How well do first-principles methods describe hcp Fe?

Bulk modulus
- experiment: 160 GPa (hcp (ε), approximate; high-pressure phase, extrapolated to zero pressure, compression equation of state)
- experiment: 169.7 GPa (hcp, 300 K, high-pressure phase, extrapolated to zero pressure, XRD compression)
- calculated, DFT (r2SCAN): 147 GPa

Density
- experiment: 8.28 g/cm³ (ϵ (hcp), 300 K, high-pressure phase, extrapolated to zero pressure)
- calculated, DFT (r2SCAN): 7.62 g/cm³